Calculated properties

| Crystal | Space group | Functional | Remark | Enthalpy of formation [eV/atom] | observed |
|---|---|---|---|---|---|
| ordered BaTe₀.₇₅S₀.₂₅ | Pm3̄m | r²SCAN | - | -2.1 | - |
| Hf₂S₂SeTe | Pm | r2SCAN+rVV10 | - | -1.3 | - |
| SrCo2B2 | Fddd | r²SCAN | - | -0.2 | - |
| BaSr₃Au₄Pb₄ | C2/m | r²SCAN | - | -0.7 | - |
| Fe₃CuPtNi₇ | Pmmm | BEEF-vdW | - | -0.1 | - |
| MgZnSSe | R3m | r2SCAN+SOC | - | -1.2 | - |
| Co₄PtAl₃ | P4mm | PET-OMat-S (machine-learned potential) | - | -0.3 | - |
| CuNiCl₃I | P1 | HSE | not the ground state; doubtful: it includes the strain energy of another functional's geometry | -0.7 | - |
| Cs₃AsO₄ | Imm2 | HSE | - | -1.7 | Cs3AsO4 (phase not stated): formation enthalpy -1668.5 kJ/mol (298.15 K) |
| Sn₃Pt₂Se₁₀ | P3̄m1 | HSE06+D3(BJ) | doubtful: it includes the strain energy of another functional's geometry | -0.4 | - |
| Ti₇InN₂ | Fm3̄m | AM05 | - | -0.9 | - |
| Pt₂Si₃ | P4̄c2 | HSE | doubtful: it includes the strain energy of another functional's geometry | -0.3 | - |
| CuCoS₂ | P6₃/mmc | MACE-MPA-0 (machine-learned potential) | - | -0.3 | - |
| CBr2S4 | Pna21 | r²SCAN | doubtful: it includes the strain energy of another functional's geometry | 0.0 | - |
| CaCu | Pm-3m | LAK | - | 0.0 | - |
| Sn₂MoSe₂Te₄ | P3m1 | OFR2 | doubtful: it includes the strain energy of another functional's geometry | -0.1 | - |